r2SCAN meta-GGA predicts that a Ga atom (with a share of the trapped electrons; neighbours O at 1.88, 1.89 and 1.93 Å; nearest metal Ga at 2.60 Å; 1.42 Å from the defect) at an O vacancy (charge 0; the missing O was bonded to 3 Ga; nearest metals Ga at 1.4 Å, Ga at 1.7 Å, Ga at 2.4 Å, Ga at 3.5 Å and In at 3.6 Å) in amorphous multicomponent oxide with In, Ga and Zn cations in a mole ratio of 1:4:1 (remark: not checked against measurements; a learned potential made the glass; with the core hole its sign may differ) has a Ga 1s binding energy shift in the initial-state approximation, relative to the Ga mean in the pristine film of -0.01 eV and a change in the atom's initial-state Ga 1s binding energy on introducing the defect of 0.11 eV.